Calculations on BaAgGa6 (P4/mmm) with r²SCAN yield an electrical resistivity of a square nanowire 8 nm wide at 300 K (r2SCAN) of 38.5 μΩ cm.
With r²SCAN, we obtain for Ti3WMo2B4 (Amm2) an electrical resistivity of a square nanowire 8 nm wide at 300 K (r2SCAN) of 22.4 μΩ cm.
With r²SCAN, we obtain for PdPtSi2 (P2_1/m) an electrical resistivity of a square nanowire 8 nm wide at 300 K (r2SCAN) of 28.4 μΩ cm.
Calculations on CaIrSi3 (I4mm) with r²SCAN yield an electrical resistivity of a square nanowire 8 nm wide at 300 K (r2SCAN) of 41.1 μΩ cm.
With r²SCAN, we obtain for anti-CdI2-type Ti2O (P-3m1) an electrical resistivity of a square nanowire 8 nm wide at 300 K (r2SCAN) of 22.8 μΩ cm.
Calculations on HfVB4 (P6/mmm) with r²SCAN yield an electrical resistivity of a square nanowire 8 nm wide at 300 K (r2SCAN) of 17.2 μΩ cm.
With r²SCAN, we obtain for MgPd6Cu2 (P4_2/mnm) an electrical resistivity of a square nanowire 8 nm wide at 300 K (r2SCAN) of 22.3 μΩ cm.
With r²SCAN, we obtain for MgAg3Sn (Cmcm) an electrical resistivity of a square nanowire 8 nm wide at 300 K (r2SCAN) of 25.4 μΩ cm.
With r²SCAN, we obtain for Zr4ON (P-3m1) an electrical resistivity of a square nanowire 8 nm wide at 300 K (r2SCAN) of 49.9 μΩ cm.
With r²SCAN, we obtain for NiRh2Zn3 (P4/mmm) an electrical resistivity of a square nanowire 8 nm wide at 300 K (r2SCAN) of 17.1 μΩ cm.
Calculations on TaV2C (C2/m) with r²SCAN yield an electrical resistivity of a square nanowire 8 nm wide at 300 K (r2SCAN) of 27.3 μΩ cm.
Calculations on alpha-Ti3AlC2 with r²SCAN yield an electrical resistivity of a square nanowire 8 nm wide at 300 K (r2SCAN) of 23.9 μΩ cm.
With r²SCAN, we obtain for Li2PdH2 (I4/mmm) an electrical resistivity of a square nanowire 8 nm wide at 300 K (r2SCAN) of 26.0 μΩ cm.
Calculations on Ta3Se (P4/nmm) with r²SCAN yield an electrical resistivity of a square nanowire 8 nm wide at 300 K (r2SCAN) of 39.1 μΩ cm.
With r²SCAN, we obtain for AuGeTe (P3m1) an electrical resistivity of a square nanowire 8 nm wide at 300 K (r2SCAN) of 32.9 μΩ cm.
Calculations on Ti2VC3 (Immm) with r²SCAN yield an electrical resistivity of a square nanowire 8 nm wide at 300 K (r2SCAN) of 32.8 μΩ cm.
With r²SCAN, we obtain for LaRhSn (P-62m) an electrical resistivity of a square nanowire 8 nm wide at 300 K (r2SCAN) of 112.9 μΩ cm.
With r²SCAN, we obtain for Ca2Zn5Ge (P2_1/m) an electrical resistivity of a square nanowire 8 nm wide at 300 K (r2SCAN) of 31.7 μΩ cm.
With r²SCAN, we obtain for ScHf (Pmma) an electrical resistivity of a square nanowire 8 nm wide at 300 K (r2SCAN) of 77.3 μΩ cm.
Calculations on HfIrCu (Pnma) with r²SCAN yield an electrical resistivity of a square nanowire 8 nm wide at 300 K (r2SCAN) of 29.1 μΩ cm.
With r²SCAN, we obtain for ZrNbC2 (R-3m) an electrical resistivity of a square nanowire 8 nm wide at 300 K (r2SCAN) of 35.0 μΩ cm.
Calculations on In3Te2 (R-3m) with r²SCAN yield an electrical resistivity of a square nanowire 8 nm wide at 300 K (r2SCAN) of 47.4 μΩ cm.
With r²SCAN, we obtain for MnP-type PdGe (Pnma) an electrical resistivity of a square nanowire 8 nm wide at 300 K (r2SCAN) of 24.3 μΩ cm.
With r²SCAN, we obtain for Li2AgIn (F-43m) an electrical resistivity of a square nanowire 8 nm wide at 300 K (r2SCAN) of 19.7 μΩ cm.